crystal & symmetry & case & method & remark & atomic volume [Å³/atom] \\
\hline
TaWAl$_{6}$ & No. 123 & - & EAM (force field) & - & 17 \\
Ga$_{3}$SbN$_{4}$ & No. 8 & - & DFT-r2SCAN & - & 13 \\
Na2CrGe3O9 & P1 & - & PBE+U & - & 13 \\
Mn$_{3}$Zn$_{2}$C & No. 213 & - & DFT-PBE & - & 11 \\
Ti4Co7Ge6 & Im-3m & - & DFT-r2SCAN & - & 13 \\
ordered Al$_{0.5}$In$_{0.5}$P & No. 123 & - & rVV10 & - & 20 \\
Zr$_{2}$PtNiSn$_{2}$ & No. 160 & under uniaxial strain of -3% in the [1$\bar{1}$00] direction & PET-MAD-S 1.6 (machine-learned potential) & - & 20 \\
NaBiTi$_{2}$O$_{6}$ & No. 99 & - & PW91 & doubtful: it relaxed to a cell whose proportions differ from the given one's by over 8% & 13 \\